{"compound": "(112̄0)-plane 180° domain wall of wz-ZnO", "system": "armchair domain wall between opposite polarities, -4% biaxial strain transverse to the polar axis", "method": "r2SCAN+rVV10", "remark": "not checked against measurements", "domain wall formation energy per unit area [mJ/m²]": 276.6, "domain-wall motion barrier per unit wall area [mJ/m²]": 225.6, "threshold field for barrier-free displacement of the whole domain wall at 0 K [MV/cm]": 25, "polarisation difference between the two domains separated by the wall [μC/cm2]": 207.7}
{"compound": "scission of the germanium–oxygen bond in GeF₃-OSiH₃ (a molecular model for the oxide of SiGe) by HF in water", "system": "with 3 extra explicit water molecules and 1 M etchant, via an associative route", "method": "ωB97M-V/SMD//B3LYP-D4", "remark": "this method missed its lab check; no saddle was found, so a constrained structure stands in for it; in ωB97M-V/SMD it lies below a neighboring minimum, so is no barrier from that side", "ΔG‡(TS1) vs. separated reactants (Ge–O formation, 25 °C) [kJ/mol]": 32.2}
{"compound": "aqueous scission of the silicon–oxygen bond in Si(OSiH₃)(OH)₂-OH (a molecular model for SiO₂) by HF in the presence of H₃O⁺", "system": "associative mechanism, not the lowest pathway located, 3 additional explicit waters, preformed etchant complex at 1 mol/L", "method": "ωB97M-V/SMD//B3LYP-D4", "remark": "this method missed its lab check", "largest free energy barrier at 25 °C measured from the reactants or any preceding minimum [kJ/mol]": 66.2}
{"compound": "NiSi2", "space_group": "Fm-3m", "system": "free-standing 0.76 nm thick (110) film, 4 atomic layers, 300 K, current along [001]", "method": "RPBE on rescaled r2SCAN geometries", "remark": "not checked against measurements", "ballistic electrical conductance per unit transverse length [G₀/nm]": 5.46, "G_ballistic/A [×10¹⁵ S/m²]": 0.547, "area-normalized ballistic conductance relative to bulk": 0.961, "conductivity normalised by its bulk value at the same constant τ": 0.727}
{"compound": "free-standing (011) slab of polar orthorhombic (Pca21) HfO₂ with 4 cation layers", "system": "uncapped clean surfaces, c-axis polar", "method": "r2SCAN+rVV10", "remark": "not checked against measurements; it may have no barrier to the lower form; only metastable", "E_vac at the face with positive polarisation charge referenced to E_vac at the face with negative polarisation charge [eV]": -0.68}
{"compound": "F_i in a-In-Ga-Zn-O (In:Ga:Zn = 2:2:1)", "system": "fluoride site at q = -1, F–In bond lengths 2.12, 2.18 and 2.60 Å, EF at the CBM, referenced to ½F₂", "method": "HSE06 (relaxed in HSE06)", "remark": "a learned potential made the glass; not checked against measurements; one site in one model", "ΔEf (charge -1) [eV]": -2.99}
{"compound": "gaseous SiH3(Me-amd)", "system": "name: (N,N'-dimethylacetamidinato)silane", "method": "PBE0-D3(BJ)//ωB97X-D3(BJ)", "remark": "not checked against measurements", "vertical IP [eV]": 8.02, "adiabatic IP (cation undergoes rearrangement) [eV]": 7.04}
{"compound": "amorphous SiN:H containing 20 at.% hydrogen (modeled as Si₄₄N₆₂H₂₆)", "system": "one triplet O2 molecule", "method": "r2SCAN on r2SCAN+rVV10 geometries", "remark": "not checked against measurements; the glass is a bond-switching model; the search can miss sites where the gas takes an electron or reacts", "dissolution energy at the most favourable site (referenced to the free gas, negative for binding, 5-cell median) [eV]": 0.21}
{"compound": "gas-phase dissociation ZnMe(OSiH3) → Zn(OSiH3) + CH3", "method": "CCSD(T)//ωB97X-D3(BJ)", "remark": "not checked against measurements", "D_0 [eV]": 3.36}
{"compound": "non-crystalline In-Ga oxide of metal composition In:Ga = 1:2", "system": "O vacancy (charge +1; the missing O was bonded to 1 In and 2 Ga; nearest metals Ga at 1.5 Å, Ga at 1.9 Å, In at 2.4 Å, Ga at 3.5 Å and Ga at 3.5 Å)", "method": "HSE06", "remark": "not checked against measurements; a learned potential made the glass", "excess energy over the mean of the next higher and next lower charge states (positive means never the ground state) [eV]": 1.06}
{"compound": "gaseous MnBr(CO)2⁻", "system": "quartet, anion of: bromodicarbonylmanganese", "method": "PBE0-D3(BJ)//ωB97X-D3(BJ)", "remark": "the doublet is spin-contaminated, so the true gap may differ much; a ground state's spin is unsure", "electronic energy difference E(doublet) − E(quartet) [eV]": 0.36}
{"compound": "the reaction AlH(EtCp)* → AlH* + (EtCp)* on Al/Co-terminated CoAl(110)", "method": "harmonic transition-state theory on r2SCAN+rVV10//rev-vdW-DF2", "remark": "the same calculation in rev-vdW-DF2 missed its lab check on barriers; the energy of spin polarization is rev-vdW-DF2's; no saddle, and the path may rise further; the slab's lower magnetic state isn't used", "log₁₀ of the forward rate constant kf (s⁻¹) at 200 °C": 3.5, "log₁₀ of the forward rate constant kf (s⁻¹) at 300 °C": 5.2, "log₁₀ of the forward rate constant kf (s⁻¹) at 400 °C": 6.4, "log10(k_rev/s⁻¹) at 300 °C, per site at unit coverages": 5.9}
{"compound": "interstitial C at the coincidence interface of C54 TiSi2(001) with bcc Ta(110)", "system": "one solute per 1.18 nm² of interface, 6:15 commensurate surface cells, twist angle 10.7°, in-plane strains of 1.6% and 0.2% in Ta, axes chosen so that a < b < c", "method": "r2SCAN", "remark": "not checked against measurements; an idealized interface, with no sites tried inside the Ta; the conductor would break within itself first", "free-surface segregation energy from an interstitial site in bulk TiSi2 (negative if bound) (solute on the Ta fracture surface) [eV]": -3.51}
{"compound": "monoclinic (P21/c) HfO2 with Gd on 12.5% of the cation sites and Nb on 12.5% of the cation sites", "system": "stress-free, one quasi-random Hf24Gd4Nb4O64 cell", "method": "LDA", "remark": "not checked against measurements", "⟨ε∞⟩": 5.22}
{"compound": "a Si dangling bond (backed by two O and one Si) near the interface of SiO2 on Si(001) (model 2)", "system": "0.9 Å into the amorphous SiO2 from interface 1, total charge 0, reaction: Si• + HF → Si-F + H", "method": "HSE06", "remark": "one path at one site in one model; the released atom ends up bonded, not free; an end point may not be fully relaxed; not checked against measurements", "reaction energy for infinitely separated reactants and products [eV]": -0.46}
{"compound": "initially bare CoSi2(111), ending in a Si-Co-Si trilayer, after adsorbing 16.4 H per nm²", "system": "reaction H(g) → H(surface), simulation cell with a 1.10 nm² cross-section parallel to the surface", "method": "rev-vdW-DF2//r2SCAN+rVV10", "remark": "not checked against measurements", "mean ΔE_rxn from zero up to this coverage [eV]": -2.65}
{"compound": "orthorhombic titanium monosilicide", "space_group": "Pnma, no. 62", "system": "W incorporated on the Si sublattice (W_Si)", "method": "r2SCAN + defect scattering theory", "remark": "not checked against measurements; only the initial slope, as a whole at.% may add far less", "direction-averaged residual resistivity per atomic percent in the dilute limit [μΩ cm per at.%]": 73.8, "specific residual resistivity along the a axis (dilute limit) [μΩ cm per at.%]": 74.7, "Δρ0,b/c in the dilute limit [μΩ cm per at.%]": 73.5, "residual resistivity increase per at.% of defects along [001], dilute limit [μΩ cm per at.%]": 73.1}
{"compound": "H loss from C₂H₆* to give C₂H₅* and H* on Si-terminated C49-TiSi₂(021) (a axis shortest, b axis longest)", "method": "rev-vdW-DF2", "C-H separation at the saddle point for the dissociating bond [Å]": 1.50, "imaginary frequency of the transition state (magnitude, rigid slab) [cm⁻¹]": 1211, "net atomic Bader charges summed over the adsorbate in the transition state [e]": -0.41, "ZPVE correction to the forward barrier height [eV]": -0.15}
{"compound": "bare Cu(111)", "system": "one impact of a neutral 50 eV Ar atom, incident along the normal, on a line that passes 0.71 Å from Cu at the top and 1.90 Å from Cu at the top, slab at 0 K, depths below the host's highest atom, negative above it", "method": "r2SCAN molecular dynamics", "remark": "one trajectory, not a mean", "potential energy gain after 160.7 fs [eV]": 21.54}
{"compound": "perovskite-structured SrTiO₃", "system": "(111) film clamped to the lattice of SrRuO3, space group R3c, pseudocubic axes a ≤ b ≤ c", "method": "PBEsol", "remark": "not checked against measurements", "length of lattice vector a [Å]": 3.895, "cell parameter along the b axis [Å]": 3.895, "lattice parameter c [Å]": 3.895, "V/Z [Å^3]": 59.10, "average M–X–M angle between connected octahedra [deg]": 170.3, "largest absolute difference between a cell angle and 90° [deg]": 0.1}
{"compound": "o-phase Hf₀.₅Zr₀.₅O₂ with W(001) top and bottom electrodes and 6.0 added O per nm²", "system": "W atom (bonded to 2 O at 1.98 to 2.13 Å and 7 W at 2.70 to 3.27 Å; in the electrode's outer plane that the polarization points away from) in a stack", "method": "PBEsol ΔSCF on r2SCAN geometries", "remark": "atoms' shifts narrowly missed their lab check; one small model of the interface; the stack has a lower, rebuilt form", "XPS binding energy of W 4f7/2 with respect to the Fermi level, calibrated to a single experimental line [eV]": 31.64, "W 4f chemical shift from the mean binding energy in the electrode interior [eV]": 0.59, "initial-state W 4f binding-energy shift with respect to the average line position in the electrode interior [eV]": 0.74, "W 4f ΔBE (screening contribution, vs. electrode-interior average) [eV]": -0.15}
{"compound": "the reaction H2* → 2 H* on Mo(321) precovered with 5.4 SiCl per nm²", "system": "1.11 nm² cell", "method": "rev-vdW-DF2", "remark": "this method missed its lab check on clean surfaces' barriers; an adsorbed state may be short-lived; it may split as it lands; the layer is metastable", "activation energy from the adsorbed reactant [eV]": 0.16}
{"compound": "w-Ga₀.₇₅Sc₀.₂₅N:La with La at 12.5% of cation sites", "system": "zero external stress, random alloy modelled by one Ga₃₀Sc₁₂La₆N₄₈ SQS", "method": "HSE06", "remark": "not checked against measurements", "unit-cell dimension a [Å]": 3.387, "lattice constant c [Å]": 5.281}
{"compound": "4H-SiC", "space_group": "P63mc", "system": "Cl on C's site next to P on C's site, 4H polytype, charge -1, C1 symmetry", "method": "r2SCAN", "interatomic distance d_P–Si from the defect P, averaged over 4 adjacent Si atoms [Å]": 2.120, "total spin moment m_spin [μB]": 1}
{"compound": "amorphous indium gallium zinc oxide with an atomic ratio of In:Ga:Zn = 1:2:1", "system": "O atom (bonded to 2 In and 2 Ga at 1.92 to 2.42 Å), sample 4, generated by quenching, no defect introduced", "method": "LAK on r2SCAN geometries", "remark": "such values missed their lab check; a learned potential made the glass", "oxygen-17 quadrupolar coupling C_Q [MHz]": -2.71}
{"compound": "bare Ir(111)", "system": "etch step SF6(g) → 3 F (each on 1 Ir) + SF3 (near the surface, with no covalent bond to it), where the SF3 is held as a cation (SF6 breaking its S-F bond), 1.02 nm² cell", "method": "r2SCAN+rVV10", "remark": "a structure isn't fully relaxed", "transition-state Bader charge of the reacting Ir atom [e]": 0.12, "transition-state Bader charge of the reacting S atom [e]": 3.20, "transition-state Bader charge of the reacting F atom [e]": -0.57}
{"compound": "wurtzite GaN", "space_group": "P63mc", "system": "interstitial O, charge -1, spin 1/2, about Cs symmetry, nucleus: Ga with 4 N at 1.94 to 2.01 Å and 1 O at 2.11 Å, 1.94 Å from the atom with the most spin, mean of 2 alike", "method": "PBEsol on HSE06 geometries", "remark": "this charge is never the stable one; the isotropic part lacks core polarization", "Fermi contact term for ⁶⁹Ga [MHz]": -37.0, "⁶⁹Ga anisotropic hyperfine parameter b (A∥ = a + 2b) [MHz]": 2.26}
{"compound": "gas-phase dissociative electron attachment e⁻ + P(tBu)Cl2 → PCl2⁻ + tBu", "method": "PBE0-D3(BJ)//ωB97X-D3(BJ)", "remark": "not checked against measurements", "thermodynamic energy threshold E_thr at 0 K [eV]": 1.10}
{"compound": "tetragonal Hf₂In₅", "space_group": "P4/mbm, no. 127", "system": "crystal structure from r2SCAN", "method": "r2SCAN + Boltzmann transport with a constant mean free path", "remark": "this method missed its lab check; so anisotropic that a polycrystal's value can lie far from the mean", "ordinary Hall coefficient for B ∥ a and ωcτ ≪ 1 at 295 K (RH < 0 for electrons) [×10⁻¹⁰ m³/C]": 9.51, "weak-field ordinary Hall constant at 295 K for a c-axis field (positive if hole-like) [×10⁻¹⁰ m³/C]": 1.12, "ordinary Hall effect (OHE) coefficient averaged over orientations at 295 K (weak field, negative for electrons) [×10⁻¹⁰ m³/C]": 6.71}
{"compound": "gas-phase electron-impact dissociative ionization SiH₃(OCH₂CF₃) + e⁻ → SiH₂(OCH₂CF₃)⁺ (rearranged) + H + 2e⁻", "method": "ωB97M-V//ωB97X-D3(BJ)", "remark": "not checked against measurements", "thermodynamic energy threshold E_thr at 0 K [eV]": 10.33}
{"compound": "reaction Al(CH₃)₃I* → Al(CH₃)₂I* + CH₃* on Al-terminated γ-TiAl(110)", "method": "optB88-vdW//rev-vdW-DF2", "remark": "the same calculation in rev-vdW-DF2 missed its lab check; only an estimate, as no saddle converged; a reactant or product has no intact minimum; further bonds break past the saddle", "activation energy from the adsorbed reactant [eV]": 0.40}
{"compound": "non-crystalline In-Ga oxide of metal composition In:Ga = 1:5", "system": "In atom (bonded to 6 O; 2.50 Å from the defect) at interstitial H (charge -1; as a hydroxyl; nearest metals Ga at 2.5 Å, In at 2.5 Å, Ga at 2.5 Å, Ga at 2.8 Å and In at 2.9 Å)", "method": "r2SCAN", "remark": "such values missed their lab check, which had only other elements; a learned potential made the glass; metals trap two of the electrons, and in HSE06 such forms are almost never as stable as charge +1", "C_Q(¹¹⁵In) [MHz]": -405, "asymmetry parameter of the nuclear quadrupole interaction": 0.18}